Calculated properties

## 2H-MoSe₂ (P6₃/mmc)
r2SCAN+D4 results
barrier to sliding: 2.30 meV/Å²
barrier to sliding, at the harder gap if there are two: 2.30 meV/Å²

## LuOI (P4/nmm)
r2SCAN+rVV10 results
barrier to sliding: 4.85 meV/Å²
barrier to sliding, at the harder gap if there are two: 4.85 meV/Å²

## TaNbO₄Cl₂ (P2₁/m)
r2SCAN+rVV10 results
barrier to sliding: 5.13 meV/Å²
barrier to sliding, at the harder gap if there are two: 5.13 meV/Å²

## Ni₂HfTe₂ (P-3m1)
r2SCAN+rVV10 results
barrier to sliding: 2.10 meV/Å²
barrier to sliding, at the harder gap if there are two: 2.10 meV/Å²

## KNbOBr₄ (C2)
r2SCAN+rVV10 results
barrier to sliding: 4.50 meV/Å²

## PdPS (Pbcn)
optB86b-vdW results
barrier to sliding: 7.82 meV/Å²
barrier to sliding, at the harder gap if there are two: 7.82 meV/Å²

## RuOsO₂Br₄ (C2/m)
optB86b-vdW results
barrier to sliding: 5.48 meV/Å²
barrier to sliding, at the harder gap if there are two: 5.48 meV/Å²